Simulation summary

| formula | system | method | remark | result |
|---|---|---|---|---|
| 1,3-butadiene adsorbed on hydroxylated α-Al2O3(0001), with 15.3 bridging OH per nm² | coverage 0.73 per nm², intact | r²SCAN+rVV10 | - | net QTAIM charge of the adsorbate 0.02 e; adsorption-induced vacuum level shift -0.02 eV |
| adsorbed CHC(C)C on Ru(101̄5) | - | rev-vdW-DF2 | - | net atoms-in-molecules (AIM) charge of the adsorbate -1.34 e; adsorbate-induced work function change, one adsorbate per 1.35 nm² -0.01 eV; highest adsorbate normal-mode frequency (harmonic approximation) 2992 cm-1 |
| CH3CHCH adsorbed on Si-terminated NbSi2(10-12) | - | rev-vdW-DF2 | - | net atoms-in-molecules (AIM) charge of the adsorbate -0.83 e; adsorbate-induced work function change, one adsorbate per 1.53 nm² -0.42 eV; highest adsorbate normal-mode frequency (harmonic approximation) 3021 cm-1 |
| HN(CH₃)₂* on Si-terminated tetragonal MoSi₂(112) precovered with 14.5 Si*/nm² | slab area 1.24 × 10⁻¹⁴ cm² per cell | rev-vdW-DF2 | the surface itself rearranges; the layer rearranges into a higher form than its reference, and a lower one may exist; the layer is metastable | net atoms-in-molecules (AIM) charge of the adsorbate -0.01 e; adsorbate-induced work function change -0.79 eV; highest adsorbate normal-mode frequency (harmonic approximation) 3244 cm-1 |
| Sn(NMe2)4 adsorbed on fluorinated monoclinic HfO2(001), with 7.6 bridging F per nm² | molecular adsorption, coverage 0.95 nm⁻² | r²SCAN+rVV10 | one of several forms of this termination; the surface is metastable, as it has a lower form | net QTAIM charge of the adsorbate 0.20 e; adsorption-induced vacuum level shift -0.91 eV |
| CH₂NCH adsorbate on Ru/Si-terminated RuSi(110) in the CsCl structure | - | rev-vdW-DF2 | - | net atoms-in-molecules (AIM) charge of the adsorbate -0.89 e; adsorbate-induced work function change, one adsorbate per 0.97 nm² -0.70 eV; highest adsorbate normal-mode frequency (harmonic approximation) 3133 cm-1 |
| atomic Cl adsorbed on Mo(110) precovered with 14.3 Si per nm² | 1.12 nm² cell | rev-vdW-DF2 | - | net atoms-in-molecules (AIM) charge of the adsorbate -0.73 e; adsorbate-induced work function change -0.02 eV; highest adsorbate normal-mode frequency (harmonic approximation) 311 cm-1 |
| 1,2,4-triazole adsorbed on α-cristobalite SiO2(101) with 2.4 OSiMe3 and 2.4 OH per nm² | molecular adsorption, coverage 0.61 nm⁻² | r²SCAN+rVV10 | distant slab atoms move, so it may depend on the cell's size; one of several forms of this termination | net QTAIM charge of the adsorbate 0.03 e; adsorption-induced vacuum level shift 0.15 eV |
| SiBr2 adsorbed on Si-terminated C54-TiSi2(111) precovered with 17.6 Si per nm² | 1.36 nm² cell | rev-vdW-DF2 | the surface itself rearranges; the layer rearranges into a lower form than its reference; the layer has a lower arrangement that the search missed; the search may have missed a lower arrangement of the layer | net atoms-in-molecules (AIM) charge of the adsorbate -0.20 e; adsorbate-induced work function change 0.33 eV; highest adsorbate normal-mode frequency (harmonic approximation) 409 cm-1 |
| HfCl4 adsorbed on fluorinated wurtzite ZnO(10-10), with 11.9 F per nm² | coverage 0.75 per nm², intact | r²SCAN+rVV10 | the surface is metastable, as it has a lower form; at best metastable, as a reacted form is lower in r2SCAN+rVV10; a bond of the surface opens | net QTAIM charge of the adsorbate 0.08 e; adsorption-induced vacuum level shift -0.08 eV |
| HCl adsorbed on Si-terminated CoSi2(111) precovered with 8.1 Cl per nm² | 1.12 nm² cell | rev-vdW-DF2 | the surface itself rearranges | net atoms-in-molecules (AIM) charge of the adsorbate -0.01 e; adsorbate-induced work function change 0.36 eV; highest adsorbate normal-mode frequency (harmonic approximation) 2804 cm-1 |
| CH₃CCHCCH adsorbate on the Al/Co-terminated CoAl(110) facet | - | rev-vdW-DF2 | - | net atoms-in-molecules (AIM) charge of the adsorbate -1.64 e; adsorbate-induced work function change, one adsorbate per 0.91 nm² -0.66 eV; highest adsorbate normal-mode frequency (harmonic approximation) 2994 cm-1 |
| SiH(NMe2)3 adsorbed on fluorinated monoclinic ZrO2(-111), with 18.0 F per nm² | molecular adsorption, coverage 0.75 nm⁻² | r²SCAN+rVV10 | the surface is metastable, as it has a lower form | net QTAIM charge of the adsorbate 0.17 e; adsorption-induced vacuum level shift -0.83 eV |
| HF adsorbate on 4H-SiC(0001) with a complete Si–OH termination layer | molecular adsorption, coverage 1.02 nm⁻² | r²SCAN+rVV10 | an idealized termination | net QTAIM charge of the adsorbate -0.04 e; adsorption-induced vacuum level shift 0.44 eV |
| c-CCHCHCHCH/Ni(111) | - | rev-vdW-DF2 | - | net atoms-in-molecules (AIM) charge of the adsorbate -0.49 e; adsorbate-induced work function change, one adsorbate per 0.85 nm² -0.75 eV; highest adsorbate normal-mode frequency (harmonic approximation) 3104 cm-1 |
| atomic Br adsorbed on Si(100)-(2×1), with one H on each dimer atom | adsorbate loading of 0.85 per nm² | r²SCAN+rVV10 | a bond of the surface opens | net QTAIM charge of the adsorbate -0.71 e; adsorption-induced vacuum level shift 0.16 eV; adsorbate magnetic moment, Hirshfeld spin analysis, magnitude 0.01 μ_B |